Calculated properties

Calculations on tetragonal AgCuAsO₄ [I-4] (applied [100]–[001] shear of +4.5%) with r2SCAN meta-GGA yield a maximum spin magnetic moment on a single atom of 0.660 μ_B, an E_strained − E_unstrained of 1.866 meV per atom and a shear component of the stress tensor of 0.985 GPa. Calculations on orthorhombic SnGe₈Pb₃ [Pmm2] (at 0.5 GPa) with HSE06 hybrid DFT yield a volume of 27.9 Å³ per atom.